First-principles data

crystal & space group & system & method & result & lab value \\
\hline
CuAgB$_{2}$Se$_{4}$ & I$\bar{4}$, #82 & (001) biaxial strain, ε$_{∥}$ = +1.5%, ε$_{⊥}$ = 0 & r2SCAN meta-GGA & E$_{strained}$ − E$_{unstrained}$ 4.665 meV per atom; mean in-plane stress σ$_{∥}$ (positive = tensile) 2.749 GPa & - \\
aluminum antimonide & Cmcm, #63 & - & DFT (PBEsol) & E$_{form}$ 0.0 eV/atom & AlSb (F-43m): formation enthalpy = -50.2 kJ/mol \\